First-principles data

Task: estimate the HSE06 at r2SCAN's lattice result for N on O's site next to interstitial H in rhombohedral LaAlO3 [R-3c] (charge 0, C1 symmetry).
Answer: d(H···O) from the defect H to the closest acceptor it faces 2.015 Å and d(N–H) at the defect 1.005 Å